DFT results

Compound, Space group, Method, Result
CoMg₃Pt₁₂, "P4/mmm, tetragonal", r²SCAN, Co-projected spin moment magnitude from a calculation with spin-orbit coupling 2.34 Bohr magnetons
AsHgNa₃, "P2₁/m, monoclinic", r2SCAN+rVV10, heat of formation -0.4 eV/atom